Simulation summary

Calculations on an ordered monolayer of the phosphonic acid C8H19O3P (R-PO(OH)2 → RPO3H* + ½ H2, R = octyl) on bare TiC(100) surface (3.06 molecules per nm², 2 per cell) with optB88-vdW on rev-vdW-DF2 geometries (remark: not checked against measurements) yield a SAM formation energy per molecule vs the unfunctionalized surface and gas-phase precursor (negative if exothermic) of -2.68 eV.

With optB88-vdW on rev-vdW-DF2 geometries, we obtain for an ordered monolayer of the thiol C8H18S (R-SH → RS* + ½ H2, R = octyl) on clean Ta-terminated θ-TaN(0001) (3.84 molecules per nm², 2 per cell) (remark: not checked against measurements; the uncoated surface has a lower, rebuilt form) a SAM formation energy per molecule vs the unfunctionalized surface and gas-phase precursor (negative if exothermic) of -3.66 eV.

Calculations on an ordered monolayer of the carboxylic acid C8H8O2 (R-COOH → RCOO* + ½ H2, R = benzyl) on bare Ta(110) (5.21 molecules per nm², 2 per cell) with rev-vdW-DF2 (remark: not checked against measurements; a carboxylate has bent over, and binds through its carbon too) yield a SAM formation energy per molecule vs the unfunctionalized surface and gas-phase precursor (negative if exothermic) of -3.22 eV and a monolayer formation energy per unit area from the uncoated surface and the gas (negative if favourable) of -16.8 eV/nm².

With rev-vdW-DF2, we obtain for an ordered monolayer of the carboxylic acid C19H38O2 (R-COOH → RCOO* + ½ H2, R = octadecyl) on clean copper (110) surface (3.72 molecules per nm², 1 per cell) (remark: not checked against measurements; a thicker slab binds a little more weakly) a SAM formation energy per molecule vs the unfunctionalized surface and gas-phase precursor (negative if exothermic) of -2.59 eV and a monolayer formation energy per unit area from the uncoated surface and the gas (negative if favourable) of -9.6 eV/nm².

With BEEF-vdW on rev-vdW-DF2 geometries, we obtain for an ordered monolayer of the phosphonic acid C6H6F9O3P (R-PO(OH)2 → RPO3H* + ½ H2, R = 1H,1H,2H,2H-perfluorohexyl) on bare Rh(111) (2.3 molecules per nm², 1 per cell) (remark: not checked against measurements) a SAM formation energy per molecule vs the unfunctionalized surface and gas-phase precursor (negative if exothermic) of -1.10 eV and a bare-substrate work function of 5.36 eV.

With BEEF-vdW on rev-vdW-DF2 geometries, we obtain for an ordered monolayer of the carboxylic acid C7HF5O2 (R-COOH → RCOO* + ½ H2, R = pentafluorophenyl) on clean iridium (111) surface (3.93 molecules per nm², 2 per cell) (remark: not checked against measurements; a thicker slab probably binds a little more strongly) a SAM formation energy per molecule vs the unfunctionalized surface and gas-phase precursor (negative if exothermic) of -1.04 eV.

Calculations on an ordered monolayer of the thiol C11H22S (R-SH → RS* + ½ H2, R = undec-10-enyl) on bare Al(111) (3.63 molecules per nm², 1 per cell) with optB88-vdW on rev-vdW-DF2 geometries (remark: not checked against measurements; a thicker slab binds a little more weakly) yield a SAM formation energy per molecule vs the unfunctionalized surface and gas-phase precursor (negative if exothermic) of -2.42 eV.

With rev-vdW-DF2, we obtain for an ordered monolayer of the phosphonic acid C11H25O4P (R-PO(OH)2 → RPO3H* + H*, R = 11-hydroxyundecyl, H* on a surface anion) on bare GaN(10-10) surface (2.43 molecules per nm², 2 per cell) (remark: not checked against measurements; protons moved, so the layer isn't quite the equation's product) a SAM formation energy per molecule vs the unfunctionalized surface and gas-phase precursor (negative if exothermic) of -5.87 eV and a monolayer formation energy per unit area from the uncoated surface and the gas (negative if favourable) of -14.3 eV/nm².

With r2SCAN+rVV10 on rev-vdW-DF2 geometries, we obtain for an ordered monolayer of the phosphonic acid C4H11O3P (R-PO(OH)2 → RPO3H* + ½ H2, R = butyl) on clean rhenium (0001) surface (5.08 molecules per nm², 1 per cell) (remark: not checked against measurements) a SAM formation energy per molecule vs the unfunctionalized surface and gas-phase precursor (negative if exothermic) of -2.86 eV and a bare-substrate work function of 5.16 eV.

Calculations on an ordered monolayer of the sulfonic acid C4H10O3S (R-SO3H → RSO3* + H*, R = butyl, H* on a surface anion) on clean (1-102) facet of α-phase Al2O3 (2.74 molecules per nm², 2 per cell) with optB88-vdW on rev-vdW-DF2 geometries (remark: not checked against measurements) yield a SAM formation energy per molecule vs the unfunctionalized surface and gas-phase precursor (negative if exothermic) of -3.89 eV.

Calculations on an ordered monolayer of the phosphonic acid C12H11O3P (R-PO(OH)2 → RPO3H* + H*, R = biphenyl-4-yl, H* on a surface anion) on clean rutile TiO2(110) slab (5.23 molecules per nm², 2 per cell) with BEEF-vdW on rev-vdW-DF2 geometries (remark: not checked against measurements; sensitive to the slab's thickness; not every molecule is bonded to the surface; protons moved, so the layer isn't quite the equation's product) yield a SAM formation energy per molecule vs the unfunctionalized surface and gas-phase precursor (negative if exothermic) of -1.25 eV.

With BEEF-vdW on rev-vdW-DF2 geometries, we obtain for an ordered monolayer of the thiol C11H24OS (R-SH → RS* + ½ H2, R = 11-hydroxyundecyl) on clean platinum (111) surface (3.75 molecules per nm², 1 per cell) (remark: not checked against measurements) a SAM formation energy per molecule vs the unfunctionalized surface and gas-phase precursor (negative if exothermic) of -1.93 eV and a bare-substrate work function of 5.91 eV.